Simulation summary

According to r2SCAN + spin-orbit coupling, Sr$_{2}$V$_{2}$O$_{7}$ (strontium pyrovanadate) (space group Cmc2$_{1}$) has a valence spin splitting of 0.00 meV and a conduction spin splitting of 0.00 meV.
According to r2SCAN + spin-orbit coupling, ordered Ba$_{2}$Ge$_{0.5}$Si$_{0.5}$S$_{4}$ (space group Pmc2$_{1}$) has a valence spin splitting of 7 meV, a valence spin splitting coefficient α of 0.16 eV Å and a conduction spin splitting of 0.00 meV.
At the r2SCAN + spin-orbit coupling level, Tc2SeS3 (space group No. 2) shows a valence spin splitting of 0.00 meV, a valence spin splitting coefficient α of 0.00 eV Å, a conduction spin splitting of 0.00 meV and a conduction spin splitting coefficient α of 0.00 eV Å.
At the r2SCAN + spin-orbit coupling level, SnCs$_{2}$SbH (space group P2$_{1}$/m) shows a valence spin splitting of 0.00 meV, a valence spin splitting coefficient α of 0.00 eV Å, a conduction spin splitting of 0.00 meV and a conduction spin splitting coefficient α of 0.00 eV Å.